First-principles data

r2SCAN meta-GGA gives ordered CdS$_{0.5}$Se$_{0.5}$ (C2) an energy relative to the ordered I212121 structure of 0.593 meV/atom.